Simulation summary

PBEsol+DMFT run on Ir2Ni4GaSi (P-4m2), Sb on the Si site (Sb_{Si}), sublattice concentration 1/4 finished: largest persistent d-electron local moment in the paramagnet = 0.271 μ_B, largest instantaneous d-electron local moment = 1.049 μ_B
PBEsol run on Zr3NbN4 (R-3m), Mo on the Nb site (Mo_{Nb}), sublattice concentration 1/4 finished: energy of substitution = 1.7 eV
PBEsol run on caesium tetrachloroaluminate (Pnma), (100) face, thickness t = 17.5 Å finished: ionization potential (IP) = 6.9 eV
PBEsol run on ZnNiGaO4 (Imma), Au on the Zn site (Au_{Zn}), sublattice concentration 1/4 finished: DOS within ~0.4 eV of E_F = 0.303 states/eV per atom, spin polarization ratio near the Fermi energy = 53.21 %, total magnetization of the cell = 2.915 μ_B, largest local spin magnetic moment μ_spin = 0.660 μ_B
LDA run on K2NiF4-type potassium tetrafluorocobaltate(II) (I4/mmm), (001) face, thickness t = 13.0 Å finished: magnetic moment per atom = 0.4 μ_B/atom
AM05 run on CuGa3As2Se2 (P-4m2), S on the As site (S_{As}), sublattice concentration 1/8 finished: computed E_gap (HOMO-LUMO) = 0.000 eV
LDA run on Pb3SeTe2 (Pmmn), (100) face, thickness t = 8.9 Å (remark: doubtful: it includes the strain energy of another functional's geometry) finished: surface formation energy = 0.5 J m⁻²
PBEsol run on BaPbHgO2Br2 (Cm), (010) surface, 10.3 Å film finished: surface formation energy = 0.4 J m⁻²
PBEsol run on MgLaRu2Ge2 (P4mm), Cu on the Ru site (Cu_{Ru}), sublattice concentration 1/8 finished: energy of substitution = 1.1 eV
HSEsol run on CsCu4S3 (P4/mmm), Mn on the Cu site (Mn_{Cu}), sublattice concentration 1/16 finished: DOS within ~0.4 eV of E_F = 0.288 states/eV per atom, spin polarization ratio near the Fermi energy = 26.67 %, total magnetization of the cell = 3.099 μ_B, largest local spin magnetic moment μ_spin = 4.208 μ_B
LDA run on Ti2GaC MAX phase, Ge on the C site (Ge_{C}), sublattice concentration 1/8 finished: DOS within ~0.4 eV of E_F = 0.440 states/eV per atom
HSE06 run on Hf2CrSi2 (P4/mbm), (100) face, thickness t = 6.4 Å (remark: doubtful) finished: work function Φ = 3.7 eV